| Compound | Space group | Case | measured | Theory | Remark | Result |
|---|---|---|---|---|---|---|
| rhombohedral BiFe2AsO6 | R3, no. 146 | - | - | PET-OMat-S (machine-learned potential) | - | elastic tensor component C44 12.24 GPa |
| wurtzite beryllium telluride | P63mc, no. 186 | - | - | PET-MAD-S 1.6 (machine-learned potential) | - | elastic tensor component C44 29.93 GPa |
| Rh4PbAs | R-3m | - | - | PET-OMat-S (machine-learned potential) | - | elastic tensor component C44 52.98 GPa; νH 0.416; polycrystalline P-wave velocity 4.161 km/s; transverse acoustic velocity vT in polycrystalline form 1.580 km/s; θD^el 204.2 K |
| tetragonal HgZn2SeTe2 | I-4m2, no. 119 | - | - | MACE-MPA-0 (machine-learned potential) | - | elastic tensor component C44 23.52 GPa; νH 0.327; polycrystalline P-wave velocity 3.247 km/s; transverse acoustic velocity vT in polycrystalline form 1.645 km/s; θD^el 176.8 K |
| L21 SnNi2Mg | - | - | - | LDA | - | elastic tensor component C44 97.63 GPa; νH 0.321; polycrystalline P-wave velocity 5.340 km/s; transverse acoustic velocity vT in polycrystalline form 2.743 km/s; θD^el 381.9 K |
| cubic PbLi3 | Fm-3m, no. 225 | - | - | PBEsol | - | elastic tensor component C44 33.80 GPa; νH 0.234 |
| trigonal ordered Cd0.5Hg0.5S | P3m1, no. 156 | lattice fixed to that of CdHgSe2 | - | Stillinger-Weber (force field) | - | elastic tensor component C44 26.52 GPa; νH 0.236; polycrystalline P-wave velocity 3.882 km/s; transverse acoustic velocity vT in polycrystalline form 2.281 km/s; θD^el 248.2 K |
| tetragonal Sn (tin) | I4/mmm, no. 139 | - | Sn (I41/amd): Poisson's ratio = 0.33 (293 K, annealed), Vickers hardness = 5 kgf/mm² (typical value), longitudinal speed of sound = 3.43 km/s, transverse speed of sound = 1.67 km/s (298 K); Sn (white, I41/amd): Debye temperature = 195 K | PBEsol | doubtful | elastic tensor component C44 18.13 GPa; νH 0.312; Vickers hardness predicted by an empirical model 2.523 GPa; polycrystalline P-wave velocity 3.410 km/s; transverse acoustic velocity vT in polycrystalline form 1.784 km/s; θD^el 177.4 K |
| YBaCuMnO5 | P4mm | - | - | CHGNet 0.3.0 (machine-learned potential) | - | elastic tensor component C44 28.62 GPa; νH 0.333; polycrystalline P-wave velocity 5.131 km/s; transverse acoustic velocity vT in polycrystalline form 2.569 km/s; θD^el 362.0 K |
| trigonal NbGeCSi | P3m1, no. 156 | - | - | PET-OMAD-S (machine-learned potential) | - | elastic tensor component C44 50.32 GPa; νH 0.320; polycrystalline P-wave velocity 5.972 km/s; transverse acoustic velocity vT in polycrystalline form 3.073 km/s; θD^el 405.6 K |
| ZrHf2C2N | P3m1 | - | - | MACE-MPA-0 (machine-learned potential) | - | elastic tensor component C44 192.0 GPa; νH 0.221; polycrystalline P-wave velocity 6.925 km/s; transverse acoustic velocity vT in polycrystalline form 4.147 km/s; θD^el 590.2 K |
| In3Ga2N5 | R3m | - | - | PBE | - | elastic tensor component C44 53.66 GPa |
| rhombohedral ReNb3S8 | R3m, no. 160 | - | - | GFN1-xTB (tight binding) | - | elastic tensor component C44 11.07 GPa |
| tetragonal TaSi3Ge4 | P-4m2, no. 115 | - | - | MACE-MPA-0 (machine-learned potential) | - | elastic tensor component C44 30.52 GPa |
| tetragonal ordered Mg0.2Hg0.8S | I-4m2, no. 119 | lattice fixed to that of CdHg4S5 | - | MACE-MPA-0 (machine-learned potential) | - | elastic tensor component C44 25.15 GPa; νH 0.332; polycrystalline P-wave velocity 3.284 km/s; transverse acoustic velocity vT in polycrystalline form 1.646 km/s; θD^el 183.3 K |
| hexagonal ZrWSe4 | P-6m2, no. 187 | - | - | optB88-vdW | - | elastic tensor component C44 7.28 GPa; νH 0.296 |
| hcp cobalt | - | - | C44 = 75.3 GPa (hexagonal, single crystal, 298 K, adiabatic), Poisson's ratio = 0.32 (α (hexagonal)), longitudinal speed of sound = 5730 m/s (hcp, 293 K), transverse speed of sound = 3037 m/s (hcp, polycrystal), Debye temperature = 445 K (low-temperature value) | MEAM (force field) | - | elastic tensor component C44 68.77 GPa; νH 0.311; polycrystalline P-wave velocity 5.895 km/s; transverse acoustic velocity vT in polycrystalline form 3.087 km/s; θD^el 461.5 K |
| HgBeS2 | P4/mmm | - | - | PET-OMAD-S (machine-learned potential) | - | elastic tensor component C44 38.75 GPa; νH 0.320; polycrystalline P-wave velocity 4.605 km/s; transverse acoustic velocity vT in polycrystalline form 2.368 km/s; θD^el 307.7 K |
| trigonal AlGaPSb | P3m1, no. 156 | - | - | PET-OMat-S (machine-learned potential) | - | elastic tensor component C44 27.77 GPa |
| rhombohedral Cu4GeP10 | R3m, no. 160 | - | - | MACE-MPA-0 (machine-learned potential) | - | elastic tensor component C44 28.74 GPa; νH 0.259; polycrystalline P-wave velocity 4.965 km/s; transverse acoustic velocity vT in polycrystalline form 2.830 km/s; θD^el 362.0 K |
| tetragonal TaHf4N5 | I4/mmm, no. 139 | - | - | PET-MAD-S 1.6 (machine-learned potential) | - | elastic tensor component C44 62.25 GPa; νH 0.300; polycrystalline P-wave velocity 5.243 km/s; transverse acoustic velocity vT in polycrystalline form 2.800 km/s; θD^el 413.3 K |
| Sc5Al2N7 | R-3m | - | - | PET-OMat-S (machine-learned potential) | - | elastic tensor component C44 141.1 GPa; νH 0.209; polycrystalline P-wave velocity 9.741 km/s; transverse acoustic velocity vT in polycrystalline form 5.910 km/s; θD^el 883.8 K |
| cubic AgFe3 | Pm-3m, no. 221 | - | - | PBEsol | - | elastic tensor component C44 110.3 GPa; highest spin moment of any atom 2.540 Bohr magnetons; νH 0.344; polycrystalline P-wave velocity 5.380 km/s; transverse acoustic velocity vT in polycrystalline form 2.622 km/s; θD^el 376.8 K |
| rhombohedral Zn2RbBO3Br2 | R32, no. 155 | - | - | SevenNet-0 (machine-learned potential) | - | elastic tensor component C44 5.73 GPa; νH 0.323; polycrystalline P-wave velocity 3.573 km/s; transverse acoustic velocity vT in polycrystalline form 1.826 km/s; θD^el 209.4 K |